Computed values

compound, symmetry, system, theory, result
Fr2LiInCl6, Fm-3m, -, HISS, theoretical widest gap near the Fermi level 4.951 eV; theoretical gap between filled and empty levels 4.951 eV
Ga4Se3S, Pmc21, -, rVV10, theoretical widest gap near the Fermi level 0.556 eV; theoretical gap between filled and empty levels 0.556 eV
Sc2Fe2CSn2(010) slab, C2/m, 8.4 Å thick layer, r²SCAN+rVV10, surface energy 1.7 J/m²
Au3In3Sb, R-3, -, MACE-MPA-0 (machine-learned potential), shear modulus (Hill average) 6.55 GPa; Young's modulus (Hill average) 18.81 GPa; elastic constant C11 65.04 GPa; elastic constant C12 53.19 GPa; elastic constant C13 41.59 GPa; elastic constant C33 51.52 GPa